Computed values

Calculations on La on Ga's site in ZnInGaO4 [R3m] (ordered model, neutral, 1e20 defects/cm³) with r²SCAN + T-matrix and Boltzmann transport (remark: this method missed its lab check; the real, disordered material conducts heat much less well) yield a c-axis lattice thermal conductivity κL at room temperature of 13.7 W/mK.
Calculations on a single cobalt adatom at an A-type step, with its square microfacet, on Pt(111) with transition-state theory on PBEsol (remark: the same calculation in r2SCAN+rVV10 missed its lab check on barriers) yield a per-path rate constant for hopping along the foot of the step at 25 °C of 0.030 s⁻¹, a per-path rate constant for hopping along the foot of the step at 100 °C of 23 s⁻¹, a per-path rate constant for hopping along the foot of the step at 250 °C of 44000 s⁻¹ and a per-path rate constant for hopping along the foot of the step at 400 °C of 2.9e+06 s⁻¹.
Calculations on the band of the Si-O stretch of O bonded to Mo and Si (mixed with the symmetric Mo-O stretch of O bonded to Mo and Si; the higher in wavenumber of 2 such; one mode per cell) at the reacting site before the step O-H* + (O)2MoCl3* → (O)3MoCl2* + HCl (earlier: MoCl5 binds at O-H and loses Cl as HCl, then the grafted group loses Cl as HCl to another O-H) on amorphous SiO2 with 4.1 OH/nm² (1.5 nm² surface cell) with r²SCAN+rVV10 (remark: one small patch, and a learned potential made the glass; noisy force constants) yield a Cartesian force constant of the bonded pair projected onto the bond axis of 18.3 eV/Å² and a weight of the assigned motion in the band of 64 %.
With binary-encounter-Bethe (BEB) theory on G0W0 levels//ωB97X-D3(BJ), we obtain for gaseous SnEt2 (name: diethyltin) (remark: not checked against measurements) a σ_ion (total, electron impact, 50 eV) of 17.2 Å², a σ_ion (total, electron impact, 70 eV) of 17.5 Å², a σ_ion (total, electron impact, 100 eV) of 16.5 Å², a σ_ion (total, electron impact, 200 eV) of 12.5 Å², a σ_ion (total, electron impact, 500 eV) of 7.06 Å² and a σ_ion (total, electron impact, 1000 eV) of 4.21 Å².
Calculations on a single Cl-for-O substitution in an amorphous oxide with cation composition In:Ga:Zn = 1:4:1 (mean over sites, EF = E_CBM, vs. ½Cl2 and ½O2) with hybrid DFT (HSE06) (remark: a learned potential made the glass; not checked against measurements; some of its traps are shallow in r2SCAN, and may ionise in a larger cell) yield a defect formation energy, q = -1 of 3.31 eV.
Calculations on La on Hf's site next to Y on Hf's site in HfZrO4 [Pc] (polar orthorhombic phase, Hf and Zr in alternate (001) planes, charge -1, spin 1/2, about C1 symmetry, nucleus: Hf with 7 O at 2.05 to 2.19 Å, 3.12 Å from the atom with the most spin) with DD-PBE0 on HSE06 geometries (remark: this charge is never the stable one; the isotropic part lacks core polarization) yield an isotropic component of the ¹⁷⁷Hf hyperfine tensor of -7.62 MHz and a dipolar ¹⁷⁷Hf hyperfine coupling constant T (A∥ = a_iso + 2T) of -0.26 MHz.
With DFT (r2SCAN), we obtain for an O atom (bonded to 2 In and 2 Zn; 2.61 Å from the defect) at interstitial H (charge -1; as a hydroxyl; nearest metals Ga at 2.3 Å, Zn at 2.6 Å, Ga at 2.6 Å, In at 2.8 Å and In at 2.8 Å) in amorphous In-Ga-Zn oxide (In:Ga:Zn = 2:1:3) (remark: not checked against measurements; a learned potential made the glass; metals trap two of the electrons, and in HSE06 such forms are almost never as stable as charge +1; includes a lasting rearrangement of the glass; without the cell's charged background, about 0.2 eV higher per unit of positive charge; with the core hole its sign may differ) an initial-state contribution to the O 1s binding energy shift from the average over O atoms in the defect-free film of 0.17 eV and an O 1s binding energy shift without final-state effects, relative to the same atom in the absence of the defect of -0.19 eV.
Calculations on the (B_Mg–H_i) defect complex in rock-salt MgO (charge +1, spin 1/2, about Cs symmetry, nucleus: B with 3 O at 1.47 to 1.51 Å, 1 H at 1.56 Å and 3 Mg at 2.49 to 2.52 Å, part of the defect and with the most spin) with r²SCAN on HSE06 geometries (remark: this charge is never the stable one; in a test radical the isotropic part was over 25% off the all-electron value) yield an isotropic ¹¹B hyperfine coupling constant of 369 MHz and an A_dip(¹¹B) (A∥ = A_iso + 2A_dip) of 32.9 MHz.
With rev-vdW-DF2, we obtain for the band of the antisymmetric Si-C stretch of CH3 bonded to Si (mixed with the rock of CH3 bonded to Si; 2 modes per cell) at the reacting site after the step SiMe3(NMe2) → SiMe3* + NMe2* on clean p(2×2)-reconstructed Si(100) surface with asymmetric dimers (1.2 nm² surface cell) (remark: the product may have lower forms) a harmonic vibrational frequency (intensity-weighted average) of 674 cm-1.
With ωB97X-D3(BJ), we obtain for the reactant complex of the gas-phase ligand exchange W((CH3)3CN)2(N(CH3)2)2 + SiH2Cl2 → W((CH3)3CN)2(N(CH3)2)Cl + SiH2ClN(CH3)2 (singlet spin state) an entropy relative to the separated reactants at 298 K and 1 bar of -208.7 J/(mol K) and a Hirshfeld partial charge summed over the first reactant's atoms of 0.24 e.
Calculations on a single cobalt adatom at an A-type step, with its square microfacet, on Zr(0001) with RPBE (remark: the same calculation in r2SCAN+rVV10 missed its lab check on metal adatoms; functionals disagree on its spin; the slab's magnetism may be an artefact) yield a step-foot adsorption energy, E_ads = E(slab+atom) − E(slab) − E(atom) of -4.894 eV.
Calculations on gaseous V(O)Et3 (name: triethyloxovanadium) with binary-encounter-Bethe (BEB) theory on Hartree-Fock orbitals with an ωB97M-V threshold (remark: not checked against measurements) yield a total electron-impact ionization cross section at the peak of 21.2 Å² and an electron energy at the ionization cross section maximum of 78 eV.
Calculations on subsurface interstitial P under the stepped Ir(211) surface (1.4 P atoms/nm², most stable site up to 2.15 Å deep) with RPBE on rescaled rev-vdW-DF2 geometries (remark: the same calculation in rev-vdW-DF2 missed its lab check on pure metals; a host atom moved far off its site; metastable, as a structure with a displaced host atom lies lower) yield an E_abs(P) vs. PH3(g) − 3/2 H2(g) (exothermic if < 0) of 0.22 eV and a relative energy vs. surface P of 2.47 eV.
Calculations on a Si atom (bonded to 1 H at 1.48 Å, 1 N at 1.71 Å and 2 Si at 2.32 to 2.33 Å; bonded to the added H; 1.3 Å into the Si from the interface) at interstitial H (charge +1; 0.1 Å into the Si from the interface) in a stack of Si4O5N2 on (001) silicon with PBEsol ΔSCF on HSE06 geometries (remark: atoms' shifts narrowly missed their lab check; one small model of the interface; includes a wider rearrangement of the stack; atoms move off their sites; the frozen core made Si's shifts 12% too large in test molecules) yield a Si 2p binding energy minus its mean over interior atoms of the silicon without the defect of 0.67 eV, an initial-state component of the Si 2p binding-energy shift, referenced to the average peak position inside the pristine silicon of 0.18 eV and a ΔBE(Si 2p), final-state term, w.r.t. mean line inside defect-free Si of 0.49 eV.
Calculations on Si at the Σ5 (310)[001] symmetric tilt grain boundary in bcc Ta (substituting on the most open Ta site, one solute atom per 1.04 nm²) with DFT (r2SCAN) (remark: this method missed its lab check) yield a ΔE_seg (bulk Ta substitutional reference, negative = exothermic segregation) of 0.94 eV.
With r²SCAN on HSE06 geometries, we obtain for a Se_O center in m-ZrO2 (charge +1, spin 1/2, on the O site with 3 Zr at a mean 2.09 Å, about C1 symmetry, nucleus: Zr with 6 O at 2.03 to 2.25 Å and 1 Se at 2.95 Å, 2.95 Å from the atom with the most spin) (remark: this charge is never the stable one) a ⁹¹Zr nuclear quadrupole coupling constant (NQCC) of -47.0 MHz and a net unpaired spin inside the atomic Voronoi polyhedron of 0.026 electrons.
Calculations on an In atom (bonded to 5 O; to 6 O without the defect; 2.36 Å from the defect) at an O vacancy holding one H (charge +1; as H on metal; the missing O was bonded to 4 In; nearest metals In at 2.2 Å, In at 2.3 Å, In at 2.3 Å, In at 2.4 Å and In at 3.6 Å) in amorphous In-Ga-O with In:Ga = 3:1 with LAK on r²SCAN geometries (remark: such values missed their lab check, which had only other elements; a learned potential made the glass) yield a nuclear quadrupole interaction constant C_Q(¹¹⁵In) of -245 MHz.
Calculations on the aqueous cleavage of the Ti-N bond of TiF3-NHTi(OH)3 (a cluster model of the oxidised surface of a nitride of Ti) by water (3 further explicit waters, in pure water, hydrolysis) with ωB97M-V/SMD//B3LYP-D4 (remark: this method missed its lab check; includes the metal's uptake of water; the metal may hold too few waters; forms with a further bridge, which can be much lower, were left out) yield a ΔG of the reactant complex vs. separated reactants (25 °C) of -87.0 kJ mol⁻¹, a ΔG(separated reactants → TS) at 25 °C for Ti–N rupture of -56.6 kJ mol⁻¹ and a Gibbs free energy of the product complex relative to the separated reactants at 25 °C of -142.6 kJ mol⁻¹.
Calculations on a Ga atom (with a share of the trapped electrons; neighbours O at 1.84, 1.84 and 1.87 Å; nearest metal Ga at 2.39 Å; 1.76 Å from the defect) at an O vacancy with one H 2.2 Å away (charge -1; as H on metal; the missing O was bonded to 2 Ga and 1 Zn; the metals nearest to the vacant site are Ga at 1.6 Å, Ga at 1.7 Å, Zn at 2.4 Å, Ga at 3.0 Å and Ga at 3.1 Å) in amorphous Ga-Zn oxide (Ga:Zn = 5:1) with DFT (r2SCAN) (remark: not checked against measurements; a learned potential made the glass; metals trap two of the electrons; without the cell's charged background, about 0.2 eV higher per unit of positive charge; with the core hole its sign may differ) yield an initial-state contribution to the Ga 1s binding energy shift from the average over Ga atoms in the defect-free film of -0.30 eV and a Ga 1s binding energy shift without final-state effects, relative to the same atom in the absence of the defect of 0.03 eV.
With r²SCAN with semicore states, we obtain for a Zn atom (bonded to 4 O at 1.90 to 2.08 Å) in amorphous Ga-Zn oxide (Ga:Zn = 1:2) (defect-free, quenched sample 3) (remark: such values missed their lab check; a learned potential made the glass) a ⁶⁷Zn NMR quadrupolar coupling parameter C_Q of -22.6 MHz.
With r²SCAN+rVV10, we obtain for vacancy-compensated Y-doped Pca2₁ HfO2, Y on 6.25% of cation sites and vacancies on 1.56% of O sites ((001)-oriented film at -3% epitaxial strain, biaxial, one Hf30Y2O63 special quasirandom structure, uniform switching in which polar layers become spacers and vice versa) (remark: not checked against measurements) a transition-state energy for polarization switching, relative to the initial polar state of 72.6 meV per formula unit, an energy of the switched state relative to the initial state, with the dopant sites unchanged of 25.3 meV per formula unit and a switched charge density along c divided by two (Ps) of 58.0 μC/cm².
With DFT (r2SCAN), we obtain for a Mn_Ga center in monoclinic GaAl7N8 [Cm] (ordered alloy) a closest manganese–nitrogen distance, charge state -1 of 2.06 angstrom and a Δr(Mn) from the lattice site, q = -1 of 0.02 angstrom.
With B2GP-PLYP-D3(BJ)//ωB97X-D3(BJ), we obtain for the gas-phase dissociation P(NH2)(OtBu)2 → P(OtBu)2 + NH2 (remark: not checked against measurements) a bond dissociation energy at 0 K of 3.51 eV.
With G₀W₀@r²SCAN + r²SCAN relaxation energies, we obtain for interstitial B in Al8SbAs7 [F-43m] (an ordered alloy) (remark: a lower state may be missing; a charge may not be stable; not converged with the cell's size; not checked against measurements) an E(0/1+) - E_VBM of 1.45 eV and an E(1−/0) - E_VBM of 1.38 eV.